Q: What does r²SCAN+SOC give for p-type conduction in Sr4PtTi3O12 in P4/m (remark: The undoped crystal's own electrons and holes change the coefficient by 10 μV/K or more up to 10¹⁸ per cm³ at 900 K, and the second set's often at heavier doping and lower temperature too. Those values hang on the gap, and on giving electrons and holes the same relaxation time. r2SCAN usually makes a gap too narrow. HSE06 gives these bands a gap of 2.66 eV)?
A: The Seebeck coefficient at 600 K (doping 1e+18 per cm³) is 720 μV/K, the Seebeck coefficient at 600 K (doping 1e+19 per cm³) is 522 μV/K, the Seebeck coefficient at 600 K (doping 1e+20 per cm³) is 324 μV/K and the Seebeck coefficient at 600 K (doping 1e+21 per cm³) is 124 μV/K.

Q: What does HSE06+SOC give for p-type conduction in Cd2SeS in P-4m2?
A: The Seebeck coefficient at 600 K (doping 1e+18 per cm³) is 625 μV/K, the Seebeck coefficient at 600 K (doping 1e+19 per cm³) is 428 μV/K, the Seebeck coefficient at 600 K (doping 1e+20 per cm³) is 243 μV/K and the Seebeck coefficient at 600 K (doping 1e+21 per cm³) is 108 μV/K.

Task: estimate the HSE06+SOC result for p-type conduction in Sr2ZnF6 in Cmce (remark: The holes are so heavy that they may hop rather than move in bands, which the calculation assumes).
Answer: Seebeck coefficient at 600 K (doping 1e+18 per cm³) 843 μV/K, Seebeck coefficient at 600 K (doping 1e+19 per cm³) 645 μV/K, Seebeck coefficient at 600 K (doping 1e+20 per cm³) 446 μV/K and Seebeck coefficient at 600 K (doping 1e+21 per cm³) 245 μV/K

Q: What does HSE06+SOC give for conduction electrons in double perovskite Ba2ZnWO6?
A: The Seebeck coefficient at 600 K (doping 1e+18 per cm³) is -745 μV/K, the Seebeck coefficient at 600 K (doping 1e+19 per cm³) is -546 μV/K, the Seebeck coefficient at 600 K (doping 1e+20 per cm³) is -349 μV/K and the Seebeck coefficient at 600 K (doping 1e+21 per cm³) is -161 μV/K.

Q: What does r²SCAN+SOC give for electrons in NaPd3Si2 in Imm2 (remark: The undoped crystal's own electrons and holes change the coefficient by 10 μV/K or more up to 10²¹ per cm³ at 300 K, up to 10²¹ at 600 K and up to 10²¹ at 900 K, and the second set's often at heavier doping and lower temperature too. Those values hang on the overlap, and on giving electrons and holes the same relaxation time. HSE06 gives these bands no gap)?
A: The Seebeck coefficient at 600 K (doping 1e+18 per cm³) is -14 μV/K, the Seebeck coefficient at 600 K (doping 1e+19 per cm³) is -14 μV/K, the Seebeck coefficient at 600 K (doping 1e+20 per cm³) is -14 μV/K and the Seebeck coefficient at 600 K (doping 1e+21 per cm³) is -11 μV/K.

Q: What does r²SCAN+SOC give for conduction electrons in SrZrF6 in Cmme (remark: The electrons are so heavy that they may hop rather than move in bands, which the calculation assumes)?
A: The Seebeck coefficient at 600 K (doping 1e+18 per cm³) is -812 μV/K, the Seebeck coefficient at 600 K (doping 1e+19 per cm³) is -614 μV/K, the Seebeck coefficient at 600 K (doping 1e+20 per cm³) is -415 μV/K and the Seebeck coefficient at 600 K (doping 1e+21 per cm³) is -215 μV/K.

Task: estimate the DFT-HSE06 result for conduction electrons in NaNdSe2 in R-3m.
Answer: Seebeck coefficient at 600 K (doping 1e+18 per cm³) -605 μV/K, Seebeck coefficient at 600 K (doping 1e+19 per cm³) -408 μV/K, Seebeck coefficient at 600 K (doping 1e+20 per cm³) -217 μV/K and Seebeck coefficient at 600 K (doping 1e+21 per cm³) -73 μV/K

Task: estimate the HSE06+SOC result for conduction electrons in wurtzite-derived Zn2PN3.
Answer: Seebeck coefficient at 600 K (doping 1e+18 per cm³) -446 μV/K, Seebeck coefficient at 600 K (doping 1e+19 per cm³) -253 μV/K and Seebeck coefficient at 600 K (doping 1e+20 per cm³) -93 μV/K

Task: estimate the HSE06+SOC result for p-type conduction in Nb2Se9 in P-1.
Answer: Seebeck coefficient at 600 K (doping 1e+18 per cm³) 727 μV/K, Seebeck coefficient at 600 K (doping 1e+19 per cm³) 528 μV/K, Seebeck coefficient at 600 K (doping 1e+20 per cm³) 331 μV/K and Seebeck coefficient at 600 K (doping 1e+21 per cm³) 142 μV/K

Task: estimate the HSE06+SOC result for p-type conduction in InOF in Fddd.
Answer: Seebeck coefficient at 600 K (doping 1e+18 per cm³) 670 μV/K, Seebeck coefficient at 600 K (doping 1e+19 per cm³) 473 μV/K, Seebeck coefficient at 600 K (doping 1e+20 per cm³) 289 μV/K and Seebeck coefficient at 600 K (doping 1e+21 per cm³) 162 μV/K

Task: estimate the r²SCAN+SOC result for p-type conduction in Cu2GeSe3 in Cc (remark: The undoped crystal's own electrons and holes change the coefficient by 10 μV/K or more up to 10¹⁹ per cm³ at 300 K, up to 10²⁰ at 600 K and up to 10²⁰ at 900 K, and the second set's often at heavier doping and lower temperature too. Those values, of which some even have their sign reversed, hang on the gap, and on giving electrons and holes the same relaxation time. r2SCAN usually makes a gap too narrow. HSE06 gives these bands a gap of 0.42 eV).
Answer: Seebeck coefficient at 600 K (doping 1e+18 per cm³) -35 μV/K, Seebeck coefficient at 600 K (doping 1e+19 per cm³) 14 μV/K, Seebeck coefficient at 600 K (doping 1e+20 per cm³) 196 μV/K and Seebeck coefficient at 600 K (doping 1e+21 per cm³) 100 μV/K

Task: estimate the r²SCAN+SOC result for conduction electrons in InGa2Sb3 in Cc (remark: The undoped crystal's own electrons and holes change the coefficient by 10 μV/K or more up to 10¹⁸ per cm³ at 600 K and up to 10¹⁹ at 900 K, and the second set's often at heavier doping and lower temperature too. Those values hang on the gap, and on giving electrons and holes the same relaxation time. r2SCAN usually makes a gap too narrow. HSE06 gives these bands a gap of 0.40 eV).
Answer: Seebeck coefficient at 600 K (doping 1e+18 per cm³) -145 μV/K, Seebeck coefficient at 600 K (doping 1e+19 per cm³) -170 μV/K and Seebeck coefficient at 600 K (doping 1e+20 per cm³) -137 μV/K